Simulation summary

InAs (P42/mnm) by r²SCAN+rVV10 -> magnetization M 0.00 μB per atom
Ga2VO4 (Imma) by r²SCAN+U+rVV10 -> magnetization M 0.00 μB per atom
Mn2Ru3Sn (P-3m1) by r2SCAN -> magnetization M 0.00 μB per atom
chalcopyrite CuAlSe2 (I-42d) by r²SCAN+rVV10 -> magnetization M 0.00 μB per atom